Compound	Symmetry	System	Theory	Carbon–nitrogen bond distance in the defect center [Å]
2H-WS2	P63/mmc	C on S's site next to N on S's site, 2H polytype, at the measured lattice, charge -1, C3v symmetry	DFT-PBEsol	1.633